According to r²SCAN ΔSCF, a Ga atom (neighbours O at 1.81, 1.81 and 1.85 Å; H at 1.65 Å; nearest metal In at 2.95 Å; 1.65 Å from the defect) at an O vacancy holding one H (charge -1; as H on metal; the missing O was bonded to 2 In and 1 Ga; nearest metals Ga at 1.9 Å, In at 2.0 Å, In at 3.1 Å, Zn at 3.1 Å and In at 3.8 Å) in reduced-density amorphous InGaZnO$_4$ (ρ = 4.75 g cm⁻³) (remark: not checked against measurements; a learned potential made the glass; it may ionize in a larger cell; metals trap two of the electrons, and in HSE06 such forms are almost never as stable as charge +1; without the cell's charged background, about 0.2 eV higher per unit of positive charge) has a ΔE$_B$(Ga 2p) with respect to the pristine-film Ga average of 0.20 eV.